a free-standing (100) film of 8 cation layers cut from tetragonal (P42/nmc) Hf0.5Zr0.5O2, indexed on a 3.6 × 3.6 × 5.2 Å cell, Hf and Zr in alternate planes, with 1 × (O added as a peroxide) on each face per 37 Å² cell by one-shot HSE06 on r²SCAN+rVV10 orbitals and geometries (remark: not checked against measurements) => energy of the crystal that it was cut from relative to the bulk monoclinic (P21/c) phase 125.5 meV per cation
unsupported (110) nanosheet comprising 6 cationic layers of orthorhombic Pbcn-ZrO2, indexed with a = 5.0 Å, b = 5.6 Å, c = 5.2 Å, no adsorbates, symmetry imposed by LDA on r²SCAN+rVV10 geometries (remark: not checked against measurements) => energy of the crystal that it was cut from relative to the bulk monoclinic (P21/c) phase 198.1 meV per cation